hydroxylated alpha-phase Al2O3 (0001) with 15.3 × 10¹⁴ bridging OH groups per cm², surface Al atom (bonded to 5 O, and to O of the adsorbate; 0.9 Å below the adsorbate-free surface's top heavy atom) beside the adsorbed product of the step OH* + CF3COOH → O2CCF3* + H2O, coverage = 0.73/nm2; r²SCAN on r²SCAN+rVV10 geometries (remark: the product may have lower forms); atoms-in-molecules (AIM) charge on Al in the ground state: 2.51 e; Al Bader charge (core-hole state, incl. hole charge): 3.00 e